{"formula": "wurtzite-stannite Cu2HgGeS4", "sg": "Pmn21", "case": "S vacancy, site 2a at 0 0.34 0.09", "xc": "r²SCAN with HSE06 band edges", "unpaired electron count at charge 0": 0.00, "unpaired electron count at charge -1": 1}